DD-PBE0 on HSE06 geometries run on wurtzite AlN in P6_3mc, #186, molybdenum atom occupying an aluminum lattice site (Mo_Al), charge -1, spin 2, about C1 symmetry, nucleus: Al with 4 N at 1.82 to 1.91 Å, 3.11 Å from the atom with the most spin (remark: the isotropic part lacks core polarization) finished: isotropic ²⁷Al hyperfine coupling a = 6.16 MHz, axial ²⁷Al hyperfine coupling b (A∥ = a + 2b) = -0.58 MHz
DD-PBE0 on HSE06 geometries run on sapphire (Al2O3), chromium atom occupying an aluminum lattice site (Cr_Al), charge -1, spin 2, about C1 symmetry, nucleus: Al with 6 O at 1.86 to 1.99 Å, 3.46 Å from the atom with the most spin (remark: the isotropic part lacks core polarization) finished: isotropic ²⁷Al hyperfine coupling a = 2.51 MHz, axial ²⁷Al hyperfine coupling b (A∥ = a + 2b) = 0.58 MHz